First-principles data

Ca3Bi3As2PSeS2 (space group P1); HSE06; mean nearest-neighbour (NN) distance of selenium for a coordination number of 6: 3.010 Å
Ca2LaInSe3S (space group Pm); r2SCAN; mean nearest-neighbour (NN) distance of selenium for a coordination number of 6: 3.046 Å; mean nearest-neighbour (NN) distance of sulfur for a coordination number of 6: 2.997 Å
NaSbSeS (space group P2/m); HSE06; mean nearest-neighbour (NN) distance of selenium for a coordination number of 6: 2.895 Å; mean nearest-neighbour (NN) distance of sulfur for a coordination number of 6: 2.900 Å
Pb4Mg2Ge2SeS7 (space group Fmm2); HSE06; mean nearest-neighbour (NN) distance of selenium for a coordination number of 6: 2.869 Å
V5SeS3 (space group Cm); r2SCAN; mean nearest-neighbour (NN) distance of selenium for a coordination number of 6: 2.508 Å; mean nearest-neighbour (NN) distance of sulfur for a coordination number of 6: 2.400 Å
NaLa2TlSe3S (space group Pm); PBEsol; mean nearest-neighbour (NN) distance of selenium for a coordination number of 6: 3.079 Å; mean nearest-neighbour (NN) distance of sulfur for a coordination number of 6: 3.064 Å